Simulation summary

monoclinic Ge1 Pd5 Pt3 Si7 in Pm, monoclinic; PBE (remark: doubtful: it includes the strain energy of another functional's geometry); energy of mixing from Pt8GeSi7 and Pd8GeSi7 in the Pm structure: -7.793 meV/atom